Calculated properties

DFT-HSE06 run on rutile GeO2 (P42/mnm), N on O's site finished: distance from the N atom to its nearest neighbour, Ge (charge 0) = 1.91 Å, displacement of the N atom from the lattice site (charge 0) = 0.02 Å, distance from the N atom to its nearest neighbour, Ge (charge -1) = 1.82 Å, displacement of the N atom from the lattice site (charge -1) = 0.00 Å